Relaxed structures from a DFT study of Ir(acac)(CO)2 adsorbed on Ir(211) precovered with 5.5 H per nm²

They can include metastable forms and reference structures, such as a clean host or a free molecule. Learned potentials proposed many of the starting structures, and made any amorphous part.

A slab (C7H17Ir121O4), relaxed in rev-vdW-DF2 with the first 60 atoms held:
149
Lattice="13.643 0 0 -2.7286 13.3674 0 0 0 27.5" pbc="T T F"
Ir 6.822 0 6
Ir -0.273 1.337 6
Ir 6.276 2.674 6
Ir -0.819 4.01 6
Ir 5.73 5.347 6
Ir -1.364 6.684 6
Ir 5.184 8.02 6
Ir -1.91 9.357 6
Ir 4.639 10.694 6
Ir -2.456 12.031 6
Ir 2.183 0.446 6.788
Ir 8.732 1.782 6.788
Ir 1.637 3.119 6.788
Ir 8.186 4.456 6.788
Ir 1.091 5.792 6.788
Ir 7.64 7.129 6.788
Ir 0.546 8.466 6.788
Ir 7.094 9.803 6.788
Ir 0 11.139 6.788
Ir 6.549 12.476 6.788
Ir 11.187 0.891 7.575
Ir 4.093 2.228 7.575
Ir 10.642 3.565 7.575
Ir 3.547 4.901 7.575
Ir 10.096 6.238 7.575
Ir 3.002 7.575 7.575
Ir 9.55 8.912 7.575
Ir 2.456 10.248 7.575
Ir 9.004 11.585 7.575
Ir 1.91 12.922 7.575
Ir 0 0 8.363
Ir 6.549 1.337 8.363
Ir -0.546 2.674 8.363
Ir 6.003 4.01 8.363
Ir -1.091 5.347 8.363
Ir 5.457 6.684 8.363
Ir -1.637 8.02 8.363
Ir 4.912 9.357 8.363
Ir -2.183 10.694 8.363
Ir 4.366 12.031 8.363
Ir 9.004 0.446 9.151
Ir 1.91 1.782 9.151
Ir 8.459 3.119 9.151
Ir 1.364 4.456 9.151
Ir 7.913 5.792 9.151
Ir 0.819 7.129 9.151
Ir 7.367 8.466 9.151
Ir 0.273 9.803 9.151
Ir 6.822 11.139 9.151
Ir -0.273 12.476 9.151
Ir 4.366 0.891 9.938
Ir 10.914 2.228 9.938
Ir 3.82 3.565 9.938
Ir 10.369 4.901 9.938
Ir 3.274 6.238 9.938
Ir 9.823 7.575 9.938
Ir 2.729 8.912 9.938
Ir 9.277 10.248 9.938
Ir 2.183 11.585 9.938
Ir 8.732 12.922 9.938
Ir 13.338 1.339 10.694
Ir 6.246 2.667 10.713
Ir 12.792 4.005 10.715
Ir 5.701 5.343 10.708
Ir 12.25 6.679 10.711
Ir 5.158 8.019 10.715
Ir 11.707 9.345 10.698
Ir 4.612 10.687 10.711
Ir 11.155 12.022 10.722
Ir 4.077 13.362 10.708
Ir 2.146 0.432 11.478
Ir 8.695 1.768 11.471
Ir 1.597 3.105 11.477
Ir 8.152 4.455 11.453
Ir 1.061 5.786 11.456
Ir 7.607 7.131 11.471
Ir 0.509 8.46 11.467
Ir 7.076 9.8 11.469
Ir -0.029 11.138 11.466
Ir 6.526 12.463 11.462
Ir 11.197 0.875 12.306
Ir 4.099 2.224 12.28
Ir 10.644 3.552 12.284
Ir 3.555 4.902 12.271
Ir 10.095 6.246 12.271
Ir 3.012 7.579 12.272
Ir 9.555 8.918 12.278
Ir 2.472 10.251 12.275
Ir 9.001 11.585 12.315
Ir 1.91 12.922 12.278
Ir 0.006 0.01 13.133
Ir 6.573 1.339 13.144
Ir -0.532 2.677 13.143
Ir 5.993 4.013 13.109
Ir -1.08 5.352 13.124
Ir 5.451 6.677 13.103
Ir -1.609 8.041 13.123
Ir 4.927 9.369 13.121
Ir -2.17 10.692 13.099
Ir 4.375 12.026 13.124
Ir 8.981 0.42 13.765
Ir 1.897 1.785 13.789
Ir 8.428 3.141 13.769
Ir 1.341 4.465 13.78
Ir 7.857 5.738 13.791
Ir 0.806 7.116 13.779
Ir 7.313 8.479 13.782
Ir 0.282 9.793 13.782
Ir 6.793 11.145 13.792
Ir -0.305 12.463 13.833
Ir 10.795 2.244 14.545
Ir 10.272 4.882 14.514
Ir 4.278 0.872 14.588
Ir 3.721 3.562 14.555
Ir 3.191 6.223 14.552
Ir 9.77 7.53 14.573
Ir 2.656 8.89 14.554
Ir 2.099 11.553 14.557
Ir 8.687 12.934 14.603
Ir 9.181 10.226 14.682
H 6.048 1.24 14.809
H 12.539 2.647 14.813
H 11.437 8.022 14.822
H 8.029 7.195 15.052
Ir -2.423 11.937 15.362
H 3.939 4.987 15.629
H 3.412 7.652 15.621
H 2.869 10.333 15.623
H 4.298 2.292 15.694
H 10.402 6.267 15.668
H 2.119 12.941 15.703
O 10.085 1.916 16.538
C 8.784 9.893 16.454
C -1.753 10.761 16.628
C 11.534 0.044 16.735
O 0.258 0.201 16.718
C 10.296 0.765 17.023
C 12.809 0.76 16.991
H 12.369 2.86 17.099
H 8.861 12.427 17.226
O -1.325 10.009 17.4
H 6.232 12.539 17.454
O 8.51 9.743 17.574
C 12.88 2.083 17.687
H 0.286 2.364 17.832
C 9.243 0.147 17.884
H 8.359 0.791 17.941
H 12.363 2.027 18.658
H 6.908 13.313 18.893

A slab (C7H17Ir121O4), relaxed in rev-vdW-DF2 with the first 60 atoms held:
149
Lattice="13.643 0 0 -2.7286 13.3674 0 0 0 27.5" pbc="T T F"
Ir 6.822 0 6
Ir -0.273 1.337 6
Ir 6.276 2.674 6
Ir -0.819 4.01 6
Ir 5.73 5.347 6
Ir -1.364 6.684 6
Ir 5.184 8.02 6
Ir -1.91 9.357 6
Ir 4.639 10.694 6
Ir -2.456 12.031 6
Ir 2.183 0.446 6.788
Ir 8.732 1.782 6.788
Ir 1.637 3.119 6.788
Ir 8.186 4.456 6.788
Ir 1.091 5.792 6.788
Ir 7.64 7.129 6.788
Ir 0.546 8.466 6.788
Ir 7.094 9.803 6.788
Ir 0 11.139 6.788
Ir 6.549 12.476 6.788
Ir 11.187 0.891 7.575
Ir 4.093 2.228 7.575
Ir 10.642 3.565 7.575
Ir 3.547 4.901 7.575
Ir 10.096 6.238 7.575
Ir 3.002 7.575 7.575
Ir 9.55 8.912 7.575
Ir 2.456 10.248 7.575
Ir 9.004 11.585 7.575
Ir 1.91 12.922 7.575
Ir 0 0 8.363
Ir 6.549 1.337 8.363
Ir -0.546 2.674 8.363
Ir 6.003 4.01 8.363
Ir -1.091 5.347 8.363
Ir 5.457 6.684 8.363
Ir -1.637 8.02 8.363
Ir 4.912 9.357 8.363
Ir -2.183 10.694 8.363
Ir 4.366 12.031 8.363
Ir 9.004 0.446 9.151
Ir 1.91 1.782 9.151
Ir 8.459 3.119 9.151
Ir 1.364 4.456 9.151
Ir 7.913 5.792 9.151
Ir 0.819 7.129 9.151
Ir 7.367 8.466 9.151
Ir 0.273 9.803 9.151
Ir 6.822 11.139 9.151
Ir -0.273 12.476 9.151
Ir 4.366 0.891 9.938
Ir 10.914 2.228 9.938
Ir 3.82 3.565 9.938
Ir 10.369 4.901 9.938
Ir 3.274 6.238 9.938
Ir 9.823 7.575 9.938
Ir 2.729 8.912 9.938
Ir 9.277 10.248 9.938
Ir 2.183 11.585 9.938
Ir 8.732 12.922 9.938
Ir 6.803 -0.001 10.707
Ir 13.338 1.339 10.694
Ir 6.246 2.668 10.708
Ir 12.793 4.007 10.716
Ir 5.701 5.34 10.706
Ir 12.25 6.681 10.712
Ir 5.155 8.017 10.716
Ir 11.705 9.344 10.7
Ir 4.609 10.688 10.717
Ir 11.154 12.021 10.722
Ir 2.146 0.43 11.476
Ir 8.701 1.77 11.459
Ir 1.596 3.108 11.473
Ir 8.15 4.451 11.452
Ir 1.061 5.789 11.458
Ir 7.603 7.131 11.461
Ir 0.51 8.463 11.475
Ir 7.064 9.801 11.478
Ir -0.025 11.134 11.468
Ir 6.516 12.462 11.473
Ir 11.197 0.877 12.307
Ir 4.102 2.225 12.273
Ir 10.645 3.553 12.284
Ir 3.557 4.903 12.271
Ir 10.098 6.244 12.27
Ir 3.013 7.579 12.278
Ir 9.557 8.92 12.273
Ir 2.466 10.251 12.284
Ir 8.999 11.587 12.314
Ir 1.908 12.922 12.277
Ir 0.004 0.014 13.13
Ir 6.55 1.342 13.119
Ir -0.525 2.678 13.15
Ir 5.999 4.006 13.109
Ir -1.086 5.349 13.118
Ir 5.462 6.673 13.112
Ir -1.611 8.037 13.135
Ir 4.953 9.364 13.15
Ir -2.17 10.695 13.096
Ir 4.395 12.041 13.146
Ir 8.978 0.451 13.768
Ir 1.899 1.786 13.786
Ir 8.415 3.127 13.764
Ir 1.342 4.466 13.78
Ir 7.868 5.776 13.771
Ir 0.799 7.111 13.781
Ir 7.363 8.435 13.776
Ir 0.272 9.793 13.787
Ir 6.824 11.155 13.799
Ir -0.309 12.463 13.831
Ir 10.797 2.254 14.549
Ir 10.247 4.889 14.51
Ir 9.733 7.516 14.535
Ir 4.264 0.887 14.557
Ir 3.735 3.551 14.551
Ir 3.184 6.205 14.552
Ir 2.643 8.876 14.583
Ir 2.091 11.58 14.585
Ir 8.69 12.937 14.606
Ir 9.184 10.211 14.682
H 12.546 2.656 14.814
H 11.443 8.02 14.81
H 4.398 9.272 14.817
H 3.853 11.909 14.817
Ir -2.426 11.932 15.36
H 4.503 2.309 15.618
H 3.944 4.979 15.626
H 10.326 6.26 15.674
H 3.21 7.589 15.703
H 2.524 10.263 15.731
H 2.103 12.986 15.706
O 10.098 1.93 16.544
C 8.779 9.868 16.451
C -1.755 10.755 16.625
C 11.546 0.056 16.735
O 0.27 0.2 16.711
C 10.313 0.782 17.035
C 12.825 0.768 16.983
H 12.362 2.864 17.108
H 8.873 12.439 17.227
O -1.327 10.005 17.399
H 6.264 12.554 17.506
O 8.503 9.713 17.569
C 12.908 2.094 17.672
H 0.315 2.387 17.778
C 9.271 0.173 17.914
H 8.382 0.812 17.966
H 12.432 2.029 18.665
H 6.946 13.361 18.924

A slab (C7H17Ir121O4), relaxed in rev-vdW-DF2 with the first 60 atoms held:
149
Lattice="13.643 0 0 -2.7286 13.3674 0 0 0 27.5" pbc="T T F"
Ir 6.822 0 6
Ir -0.273 1.337 6
Ir 6.276 2.674 6
Ir -0.819 4.01 6
Ir 5.73 5.347 6
Ir -1.364 6.684 6
Ir 5.184 8.02 6
Ir -1.91 9.357 6
Ir 4.639 10.694 6
Ir -2.456 12.031 6
Ir 2.183 0.446 6.788
Ir 8.732 1.782 6.788
Ir 1.637 3.119 6.788
Ir 8.186 4.456 6.788
Ir 1.091 5.792 6.788
Ir 7.64 7.129 6.788
Ir 0.546 8.466 6.788
Ir 7.094 9.803 6.788
Ir 0 11.139 6.788
Ir 6.549 12.476 6.788
Ir 11.187 0.891 7.575
Ir 4.093 2.228 7.575
Ir 10.642 3.565 7.575
Ir 3.547 4.901 7.575
Ir 10.096 6.238 7.575
Ir 3.002 7.575 7.575
Ir 9.55 8.912 7.575
Ir 2.456 10.248 7.575
Ir 9.004 11.585 7.575
Ir 1.91 12.922 7.575
Ir 0 0 8.363
Ir 6.549 1.337 8.363
Ir -0.546 2.674 8.363
Ir 6.003 4.01 8.363
Ir -1.091 5.347 8.363
Ir 5.457 6.684 8.363
Ir -1.637 8.02 8.363
Ir 4.912 9.357 8.363
Ir -2.183 10.694 8.363
Ir 4.366 12.031 8.363
Ir 9.004 0.446 9.151
Ir 1.91 1.782 9.151
Ir 8.459 3.119 9.151
Ir 1.364 4.456 9.151
Ir 7.913 5.792 9.151
Ir 0.819 7.129 9.151
Ir 7.367 8.466 9.151
Ir 0.273 9.803 9.151
Ir 6.822 11.139 9.151
Ir -0.273 12.476 9.151
Ir 4.366 0.891 9.938
Ir 10.914 2.228 9.938
Ir 3.82 3.565 9.938
Ir 10.369 4.901 9.938
Ir 3.274 6.238 9.938
Ir 9.823 7.575 9.938
Ir 2.729 8.912 9.938
Ir 9.277 10.248 9.938
Ir 2.183 11.585 9.938
Ir 8.732 12.922 9.938
Ir 13.338 1.339 10.695
Ir 6.246 2.667 10.711
Ir 12.792 4.006 10.716
Ir 5.7 5.341 10.704
Ir 12.249 6.68 10.713
Ir 5.155 8.018 10.716
Ir 11.706 9.345 10.699
Ir 4.611 10.689 10.715
Ir 11.155 12.021 10.722
Ir 4.075 13.362 10.707
Ir 2.147 0.432 11.476
Ir 8.694 1.768 11.471
Ir 1.597 3.106 11.476
Ir 8.149 4.45 11.451
Ir 1.061 5.788 11.458
Ir 7.603 7.131 11.46
Ir 0.51 8.46 11.47
Ir 7.065 9.802 11.479
Ir -0.026 11.136 11.469
Ir 6.524 12.463 11.46
Ir 11.196 0.877 12.307
Ir 4.099 2.224 12.281
Ir 10.645 3.552 12.286
Ir 3.557 4.903 12.269
Ir 10.096 6.245 12.268
Ir 3.012 7.579 12.28
Ir 9.557 8.921 12.273
Ir 2.47 10.251 12.281
Ir 9.001 11.586 12.313
Ir 1.909 12.922 12.278
Ir 0.009 0.011 13.135
Ir 6.573 1.342 13.146
Ir -0.531 2.678 13.146
Ir 5.995 4.013 13.11
Ir -1.083 5.35 13.12
Ir 5.463 6.672 13.111
Ir -1.608 8.04 13.137
Ir -2.174 10.694 13.095
Ir 4.374 12.031 13.123
Ir 4.952 9.371 13.152
Ir 8.984 0.423 13.768
Ir 1.896 1.786 13.787
Ir 8.426 3.144 13.767
Ir 1.337 4.464 13.779
Ir 7.87 5.778 13.774
Ir 0.802 7.114 13.781
Ir 7.361 8.433 13.773
Ir 0.274 9.792 13.784
Ir 6.807 11.162 13.796
Ir -0.309 12.462 13.832
Ir 10.795 2.248 14.547
Ir 10.253 4.894 14.511
Ir 9.735 7.52 14.534
Ir 4.276 0.873 14.586
Ir 3.718 3.561 14.555
Ir 3.183 6.206 14.552
Ir 2.65 8.888 14.583
Ir 2.083 11.563 14.56
Ir 8.689 12.934 14.605
Ir 9.175 10.212 14.68
H 6.046 1.237 14.81
H 12.538 2.655 14.815
H 11.443 8.025 14.811
H 4.424 9.257 14.812
Ir -2.428 11.928 15.361
H 3.933 4.98 15.638
H 4.295 2.291 15.693
H 10.328 6.264 15.676
H 3.21 7.592 15.698
H 2.662 10.312 15.702
H 2.108 12.943 15.71
C 8.772 9.864 16.448
O 10.089 1.922 16.541
C -1.767 10.748 16.629
C 11.536 0.048 16.735
O 0.261 0.193 16.717
C 10.303 0.775 17.032
C 12.815 0.758 16.99
H 12.355 2.854 17.119
H 8.861 12.43 17.226
O -1.345 9.995 17.403
H 6.2 12.58 17.445
O 8.497 9.706 17.566
C 12.894 2.08 17.686
H 0.3 2.371 17.804
C 9.254 0.163 17.903
H 8.392 0.832 18
H 12.407 2.012 18.673
H 6.936 13.281 18.893

A slab (C7H17Ir121O4), relaxed in rev-vdW-DF2 with the first 60 atoms held:
149
Lattice="13.643 0 0 -2.7286 13.3674 0 0 0 27.5" pbc="T T F"
Ir 6.822 0 6
Ir -0.273 1.337 6
Ir 6.276 2.674 6
Ir -0.819 4.01 6
Ir 5.73 5.347 6
Ir -1.364 6.684 6
Ir 5.184 8.02 6
Ir -1.91 9.357 6
Ir 4.639 10.694 6
Ir -2.456 12.031 6
Ir 2.183 0.446 6.788
Ir 8.732 1.782 6.788
Ir 1.637 3.119 6.788
Ir 8.186 4.456 6.788
Ir 1.091 5.792 6.788
Ir 7.64 7.129 6.788
Ir 0.546 8.466 6.788
Ir 7.094 9.803 6.788
Ir 0 11.139 6.788
Ir 6.549 12.476 6.788
Ir 11.187 0.891 7.575
Ir 4.093 2.228 7.575
Ir 10.642 3.565 7.575
Ir 3.547 4.901 7.575
Ir 10.096 6.238 7.575
Ir 3.002 7.575 7.575
Ir 9.55 8.912 7.575
Ir 2.456 10.248 7.575
Ir 9.004 11.585 7.575
Ir 1.91 12.922 7.575
Ir 0 0 8.363
Ir 6.549 1.337 8.363
Ir -0.546 2.674 8.363
Ir 6.003 4.01 8.363
Ir -1.091 5.347 8.363
Ir 5.457 6.684 8.363
Ir -1.637 8.02 8.363
Ir 4.912 9.357 8.363
Ir -2.183 10.694 8.363
Ir 4.366 12.031 8.363
Ir 9.004 0.446 9.151
Ir 1.91 1.782 9.151
Ir 8.459 3.119 9.151
Ir 1.364 4.456 9.151
Ir 7.913 5.792 9.151
Ir 0.819 7.129 9.151
Ir 7.367 8.466 9.151
Ir 0.273 9.803 9.151
Ir 6.822 11.139 9.151
Ir -0.273 12.476 9.151
Ir 4.366 0.891 9.938
Ir 10.914 2.228 9.938
Ir 3.82 3.565 9.938
Ir 10.369 4.901 9.938
Ir 3.274 6.238 9.938
Ir 9.823 7.575 9.938
Ir 2.729 8.912 9.938
Ir 9.277 10.248 9.938
Ir 2.183 11.585 9.938
Ir 8.732 12.922 9.938
Ir 13.341 1.336 10.688
Ir 6.246 2.667 10.71
Ir 12.792 4.002 10.715
Ir 5.698 5.343 10.709
Ir 12.249 6.678 10.717
Ir 5.155 8.02 10.709
Ir 11.704 9.344 10.7
Ir 4.609 10.687 10.716
Ir 11.155 12.024 10.722
Ir 4.078 13.365 10.705
Ir 2.15 0.432 11.481
Ir 8.7 1.773 11.457
Ir 1.602 3.108 11.466
Ir 8.143 4.453 11.464
Ir 1.051 5.781 11.47
Ir 7.601 7.13 11.461
Ir 0.506 8.462 11.47
Ir 7.07 9.803 11.464
Ir -0.026 11.135 11.463
Ir 6.52 12.461 11.474
Ir 11.202 0.875 12.304
Ir 4.101 2.224 12.278
Ir 10.643 3.553 12.28
Ir 3.554 4.901 12.279
Ir 10.095 6.245 12.274
Ir 3.015 7.579 12.272
Ir 9.556 8.923 12.268
Ir 2.468 10.252 12.281
Ir 8.999 11.593 12.323
Ir 1.91 12.921 12.278
Ir 0.003 0.012 13.132
Ir 6.545 1.333 13.113
Ir 13.098 2.654 13.122
Ir 6.031 4.006 13.143
Ir -1.064 5.339 13.149
Ir 5.449 6.688 13.103
Ir -1.612 8.039 13.137
Ir 4.93 9.363 13.122
Ir -2.165 10.689 13.091
Ir 4.407 12.04 13.154
Ir 8.978 0.465 13.768
Ir 1.879 1.792 13.786
Ir 8.441 3.113 13.768
Ir 1.345 4.44 13.782
Ir 7.869 5.809 13.774
Ir 0.811 7.122 13.781
Ir 7.341 8.448 13.773
Ir 0.279 9.792 13.784
Ir 6.811 11.13 13.793
Ir -0.307 12.456 13.827
Ir 10.831 2.252 14.537
Ir 10.25 4.888 14.522
Ir 9.718 7.539 14.533
Ir 4.247 0.868 14.559
Ir 3.731 3.546 14.582
Ir 3.177 6.229 14.554
Ir 2.647 8.876 14.557
Ir 2.104 11.569 14.584
Ir 8.693 12.941 14.612
Ir 9.179 10.216 14.681
H 5.507 3.913 14.804
H 11.993 5.136 14.835
H 11.441 7.978 14.818
H 3.873 11.934 14.815
Ir -2.407 11.91 15.36
H 3.405 7.648 15.635
H 4.311 2.245 15.701
H 3.74 4.96 15.697
H 10.183 6.252 15.695
H 2.67 10.271 15.696
H 2.1 12.983 15.707
O 10.251 1.953 16.517
H 12.999 2.885 16.49
C 8.779 9.88 16.453
C -1.738 10.725 16.616
O 0.373 0.198 16.684
C 11.667 0.063 16.755
C 10.397 0.728 16.892
C 12.934 0.806 16.903
H 8.303 0.29 16.994
H 9.012 12.448 17.24
C 13.043 2.219 17.372
O -1.309 9.967 17.381
C 9.228 0.06 17.542
O 8.505 9.731 17.572
H 6.636 12.341 17.615
H 0.382 2.36 17.841
H 12.225 2.509 18.042
H 9.12 0.47 18.561

A slab (C7H17Ir121O4), relaxed in rev-vdW-DF2 with the first 60 atoms held:
149
Lattice="13.643 0 0 -2.7286 13.3674 0 0 0 27.5" pbc="T T F"
Ir 6.822 0 6
Ir -0.273 1.337 6
Ir 6.276 2.674 6
Ir -0.819 4.01 6
Ir 5.73 5.347 6
Ir -1.364 6.684 6
Ir 5.184 8.02 6
Ir -1.91 9.357 6
Ir 4.639 10.694 6
Ir -2.456 12.031 6
Ir 2.183 0.446 6.788
Ir 8.732 1.782 6.788
Ir 1.637 3.119 6.788
Ir 8.186 4.456 6.788
Ir 1.091 5.792 6.788
Ir 7.64 7.129 6.788
Ir 0.546 8.466 6.788
Ir 7.094 9.803 6.788
Ir 0 11.139 6.788
Ir 6.549 12.476 6.788
Ir 11.187 0.891 7.575
Ir 4.093 2.228 7.575
Ir 10.642 3.565 7.575
Ir 3.547 4.901 7.575
Ir 10.096 6.238 7.575
Ir 3.002 7.575 7.575
Ir 9.55 8.912 7.575
Ir 2.456 10.248 7.575
Ir 9.004 11.585 7.575
Ir 1.91 12.922 7.575
Ir 0 0 8.363
Ir 6.549 1.337 8.363
Ir -0.546 2.674 8.363
Ir 6.003 4.01 8.363
Ir -1.091 5.347 8.363
Ir 5.457 6.684 8.363
Ir -1.637 8.02 8.363
Ir 4.912 9.357 8.363
Ir -2.183 10.694 8.363
Ir 4.366 12.031 8.363
Ir 9.004 0.446 9.151
Ir 1.91 1.782 9.151
Ir 8.459 3.119 9.151
Ir 1.364 4.456 9.151
Ir 7.913 5.792 9.151
Ir 0.819 7.129 9.151
Ir 7.367 8.466 9.151
Ir 0.273 9.803 9.151
Ir 6.822 11.139 9.151
Ir -0.273 12.476 9.151
Ir 4.366 0.891 9.938
Ir 10.914 2.228 9.938
Ir 3.82 3.565 9.938
Ir 10.369 4.901 9.938
Ir 3.274 6.238 9.938
Ir 9.823 7.575 9.938
Ir 2.729 8.912 9.938
Ir 9.277 10.248 9.938
Ir 2.183 11.585 9.938
Ir 8.732 12.922 9.938
Ir 13.343 1.335 10.702
Ir 6.244 2.671 10.713
Ir 12.791 4.002 10.719
Ir 5.7 5.345 10.709
Ir 12.251 6.678 10.713
Ir 5.156 8.02 10.714
Ir 11.707 9.347 10.703
Ir 4.612 10.689 10.712
Ir 11.155 12.024 10.718
Ir 4.07 13.362 10.712
Ir 2.148 0.434 11.479
Ir 8.694 1.774 11.47
Ir 1.597 3.108 11.479
Ir 8.152 4.454 11.453
Ir 1.058 5.784 11.456
Ir 7.602 7.128 11.462
Ir 0.509 8.456 11.466
Ir 7.067 9.801 11.461
Ir -0.037 11.135 11.472
Ir 6.519 12.47 11.463
Ir 11.192 0.885 12.305
Ir 4.098 2.226 12.28
Ir 10.648 3.543 12.3
Ir 3.555 4.904 12.27
Ir 10.102 6.243 12.26
Ir 3.015 7.579 12.273
Ir 9.562 8.907 12.26
Ir 2.471 10.251 12.271
Ir 9.001 11.601 12.288
Ir 1.907 12.922 12.28
Ir 0.007 0.008 13.139
Ir 6.57 1.347 13.144
Ir -0.524 2.672 13.149
Ir 5.997 4.019 13.116
Ir -1.08 5.349 13.113
Ir 5.458 6.686 13.109
Ir -1.605 8.031 13.143
Ir 4.929 9.368 13.12
Ir -2.17 10.69 13.105
Ir 4.381 12.027 13.128
Ir 8.971 0.431 13.757
Ir 1.901 1.785 13.792
Ir 8.419 3.146 13.767
Ir 1.344 4.465 13.784
Ir 7.857 5.79 13.77
Ir 0.811 7.116 13.78
Ir 7.349 8.472 13.78
Ir 0.285 9.787 13.779
Ir 6.798 11.134 13.794
Ir -0.294 12.472 13.825
Ir 10.244 4.915 14.531
Ir 9.713 7.538 14.526
Ir 4.288 0.875 14.589
Ir 10.804 2.238 14.603
Ir 3.723 3.565 14.556
Ir 3.196 6.224 14.552
Ir 2.66 8.891 14.553
Ir 9.172 10.183 14.591
Ir 2.115 11.553 14.552
Ir 8.687 12.918 14.584
H 6.055 1.249 14.813
H 12.615 2.442 14.807
H 11.435 8.025 14.809
Ir 11.169 11.867 15.437
H 11.066 3.81 15.567
H 3.949 4.987 15.629
H 3.417 7.655 15.62
H 2.885 10.329 15.619
H 4.301 2.294 15.696
H 10.322 6.259 15.681
H 2.13 12.944 15.699
C 9.933 10.419 16.394
O 9.912 1.766 16.52
C -1.06 11.177 16.457
C 8.615 13.258 16.739
O 0.066 0.063 16.883
C 10.085 0.593 16.961
C 12.595 0.592 17.12
O -0.294 10.775 17.223
H 8.623 12.255 17.189
H 12.136 2.678 17.333
H 6.083 12.289 17.307
O 9.853 10.064 17.52
H 8.047 0.518 17.626
C 6.243 13.303 17.709
C 12.611 1.868 17.904
H 0.003 2.14 18.139
H 12.029 1.747 18.832
H 6.52 13.186 18.77

A slab (C7H17Ir121O4), relaxed in rev-vdW-DF2 with the first 60 atoms held:
149
Lattice="13.643 0 0 -2.7286 13.3674 0 0 0 30" pbc="T T F"
Ir 6.822 0 6
Ir -0.273 1.337 6
Ir 6.276 2.674 6
Ir -0.819 4.01 6
Ir 5.73 5.347 6
Ir -1.364 6.684 6
Ir 5.184 8.02 6
Ir -1.91 9.357 6
Ir 4.639 10.694 6
Ir -2.456 12.031 6
Ir 2.183 0.446 6.788
Ir 8.732 1.782 6.788
Ir 1.637 3.119 6.788
Ir 8.186 4.456 6.788
Ir 1.091 5.792 6.788
Ir 7.64 7.129 6.788
Ir 0.546 8.466 6.788
Ir 7.094 9.803 6.788
Ir 0 11.139 6.788
Ir 6.549 12.476 6.788
Ir 11.187 0.891 7.575
Ir 4.093 2.228 7.575
Ir 10.642 3.565 7.575
Ir 3.547 4.901 7.575
Ir 10.096 6.238 7.575
Ir 3.002 7.575 7.575
Ir 9.55 8.912 7.575
Ir 2.456 10.248 7.575
Ir 9.004 11.585 7.575
Ir 1.91 12.922 7.575
Ir 0 0 8.363
Ir 6.549 1.337 8.363
Ir -0.546 2.674 8.363
Ir 6.003 4.01 8.363
Ir -1.091 5.347 8.363
Ir 5.457 6.684 8.363
Ir -1.637 8.02 8.363
Ir 4.912 9.357 8.363
Ir -2.183 10.694 8.363
Ir 4.366 12.031 8.363
Ir 9.004 0.446 9.151
Ir 1.91 1.782 9.151
Ir 8.459 3.119 9.151
Ir 1.364 4.456 9.151
Ir 7.913 5.792 9.151
Ir 0.819 7.129 9.151
Ir 7.367 8.466 9.151
Ir 0.273 9.803 9.151
Ir 6.822 11.139 9.151
Ir -0.273 12.476 9.151
Ir 4.366 0.891 9.938
Ir 10.914 2.228 9.938
Ir 3.82 3.565 9.938
Ir 10.369 4.901 9.938
Ir 3.274 6.238 9.938
Ir 9.823 7.575 9.938
Ir 2.729 8.912 9.938
Ir 9.277 10.248 9.938
Ir 2.183 11.585 9.938
Ir 8.732 12.922 9.938
Ir 13.338 1.339 10.694
Ir 6.246 2.667 10.713
Ir 12.792 4.005 10.715
Ir 5.701 5.343 10.708
Ir 12.25 6.679 10.711
Ir 5.158 8.019 10.715
Ir 11.707 9.345 10.698
Ir 4.612 10.687 10.711
Ir 11.155 12.022 10.722
Ir 4.077 13.362 10.708
Ir 2.146 0.432 11.478
Ir 8.695 1.768 11.471
Ir 1.597 3.105 11.477
Ir 8.152 4.455 11.453
Ir 1.061 5.786 11.456
Ir 7.607 7.131 11.471
Ir 0.509 8.46 11.467
Ir 7.076 9.8 11.469
Ir -0.029 11.138 11.466
Ir 6.526 12.463 11.462
Ir 11.197 0.875 12.306
Ir 4.099 2.224 12.28
Ir 10.644 3.552 12.284
Ir 3.555 4.902 12.27
Ir 10.095 6.246 12.271
Ir 3.012 7.58 12.272
Ir 9.555 8.918 12.278
Ir 2.472 10.251 12.275
Ir 9.001 11.585 12.315
Ir 1.91 12.922 12.278
Ir 0.006 0.01 13.133
Ir 6.573 1.339 13.144
Ir -0.532 2.677 13.143
Ir 5.993 4.013 13.109
Ir -1.08 5.352 13.124
Ir 5.451 6.677 13.103
Ir -1.609 8.041 13.123
Ir 4.927 9.369 13.121
Ir -2.17 10.692 13.099
Ir 4.375 12.026 13.124
Ir 8.981 0.42 13.765
Ir 1.897 1.785 13.789
Ir 8.428 3.141 13.769
Ir 1.341 4.465 13.78
Ir 7.857 5.738 13.791
Ir 0.806 7.116 13.779
Ir 7.313 8.479 13.783
Ir 0.282 9.793 13.783
Ir 6.793 11.146 13.793
Ir -0.304 12.463 13.833
Ir 10.795 2.244 14.546
Ir 10.272 4.882 14.514
Ir 4.278 0.872 14.588
Ir 3.721 3.562 14.555
Ir 3.191 6.223 14.552
Ir 9.77 7.53 14.573
Ir 2.656 8.89 14.554
Ir 2.099 11.553 14.557
Ir 8.688 12.935 14.603
Ir 9.181 10.226 14.682
H 6.048 1.24 14.809
H 12.539 2.648 14.813
H 11.437 8.022 14.822
H 8.029 7.196 15.052
Ir -2.423 11.936 15.361
H 3.939 4.987 15.63
H 3.412 7.652 15.621
H 2.869 10.333 15.623
H 4.298 2.292 15.694
H 10.402 6.267 15.668
H 2.119 12.941 15.703
O 10.086 1.919 16.539
C 8.784 9.895 16.455
C -1.754 10.761 16.629
C 11.539 0.05 16.734
O 0.263 0.204 16.713
C 10.303 0.772 17.031
C 12.815 0.766 16.985
H 12.339 2.858 17.118
H 8.868 12.434 17.228
O -1.327 10.01 17.402
H 6.169 12.6 17.411
O 8.511 9.746 17.575
C 12.891 2.09 17.679
H 0.297 2.389 17.783
C 9.254 0.157 17.898
H 8.409 0.842 18.029
H 12.418 2.017 18.672
H 6.942 13.228 18.873
